PBEsol on r2SCAN geometries run on titanium disilicide [Fddd], vacancy-mediated migration of Ir, on the Ti sublattice, in a pair with one Ti vacancy, cell setting with a < b < c (remark: not checked against measurements) finished: vacancy–solute binding energy, positive for attraction = 0.46 eV
DFT (r2SCAN) run on RuTi [Pm-3m], Ta migration by the vacancy mechanism, on Ti's site, paired with a vacancy of Ti (remark: not checked against measurements) finished: vacancy–solute binding energy, positive for attraction = 0.22 eV
RPBE on r2SCAN geometries run on hafnium diboride [P6/mmm], vacancy-mediated migration of vanadium, substituting for Hf, as a complex with a vacant Hf site (remark: not checked against measurements; may not be converged with the cell's size) finished: vacancy–solute binding energy, positive for attraction = 0.31 eV
PBEsol on r2SCAN geometries run on tantalum nitride [P-62m], vacancy-mediated migration of La, substituting for Ta, as a complex with a vacant Ta site (remark: not checked against measurements; may not be converged with the cell's size; a structure wasn't relaxed in its final electronic state) finished: vacancy–solute binding energy, positive for attraction = 0.62 eV
optB86b-vdW on r2SCAN geometries run on molybdenum phosphide [P-6m2], vacancy-mediated migration of Ni, substituting for P, as a complex with a vacant P site (remark: not checked against measurements) finished: vacancy–solute binding energy, positive for attraction = -0.02 eV
RPBE on r2SCAN geometries run on RhSi [Pnma], Sn migration by the vacancy mechanism, on Si's site, paired with a vacancy of Si, axes b < a < c (remark: not checked against measurements) finished: vacancy–solute binding energy, positive for attraction = 0.32 eV
RPBE on r2SCAN geometries run on vanadium nitride [P-6m2], vacancy-mediated migration of Zn, V-site substitutional–vacancy pair, vacancy also on the V site (remark: not checked against measurements; a structure wasn't relaxed in its final electronic state) finished: vacancy–solute binding energy, positive for attraction = 0.52 eV
RPBE on r2SCAN geometries run on ruthenium monosilicide [Pm-3m], vacancy-mediated migration of Re, substituting for Si, as a complex with a vacant Si site (remark: not checked against measurements; may not be converged with the cell's size) finished: vacancy–solute binding energy, positive for attraction = 0.30 eV
optB86b-vdW on r2SCAN geometries run on OsAl [Pm-3m], vacancy-mediated migration of Ag, substituting for Al, as a complex with a vacant Al site (remark: not checked against measurements; in the lowest pair an atom of Os has filled the Al vacancy and left its own site empty) finished: vacancy–solute binding energy, positive for attraction = 0.60 eV
DFT (r2SCAN) run on ScAl [Pm-3m], vacancy-mediated migration of Nb, substituting for Sc, as a complex with a vacant Sc site (remark: not checked against measurements) finished: vacancy–solute binding energy, positive for attraction = 0.17 eV
PBEsol on r2SCAN geometries run on dinickel silicide [Pnma], vacancy-mediated migration of Y, substitutional on the Ni site, paired with a Ni vacancy, b < a < c setting (remark: not checked against measurements; the host rearranges differently round the pair and the lone vacancy) finished: vacancy–solute binding energy, positive for attraction = 0.59 eV
DFT (r2SCAN) run on iridium oxide [P42/mnm], vacancy-mediated migration of Cr, substituting for Ir, as a complex with a vacant Ir site (remark: not checked against measurements) finished: vacancy–solute binding energy, positive for attraction = 0.01 eV
RPBE on r2SCAN geometries run on titanium monosilicide [Pnma], vacancy-mediated migration of Au, Si-site substitution plus Si vacancy, b < c < a cell convention (remark: not checked against measurements) finished: vacancy–solute binding energy, positive for attraction = 0.10 eV